Simulation summary

- clean Si(001)-2×1, strained by −3.0% in its plane, reaction AsH3(g) → AsH2* + H* (dissociative adsorption) at the two atoms of one dimer (bare Si and bare Si), 2.22 nm² cell: rev-vdW-DF2//r2SCAN+rVV10 (remark: r2SCAN+rVV10 missed its lab check on barriers) surface reaction barrier from the adsorbed reactant, E_act 0.61 eV, apparent activation energy (TS relative to the separated reactants) -0.25 eV, reverse activation barrier E_a(rev) 1.97 eV
- amorphous SiO2 with 4.1 OH per nm², reaction O-H* + O-GaEt2* → (O)2GaEt* + C2H6 (later ligand exchange; following O-H* + GaEt3 → O-GaEt2* + C2H6; the grafted Ga is bonded to one O and one OH of the surface), 1.45 nm² cell: HSE06-D3(BJ)//r2SCAN+rVV10 (remark: r2SCAN+rVV10 missed its lab check on barriers; one patch of a glass that a learned potential made) activation barrier 1.09 eV, reverse barrier from the adsorbed products 1.61 eV
- β-Si3N4(0001) slab capped with 6.0 NH2/nm² and 6.0 NH/nm², etch step (*N)2(*NH)SiF + H2O(g) → (*N)2SiF(OH)···*NH2 (H2O adding across the Si-N back bond (to *NH); biaxially strained by +2%), simulation cell of 1.56 nm²: HSE06-D3(BJ)//r2SCAN+rVV10 (remark: r2SCAN+rVV10 missed its lab check on barriers) E(TS) − E(adsorbed reactants) 1.64 eV, E(TS) − E(separated reactants) 1.23 eV, backward barrier 0.62 eV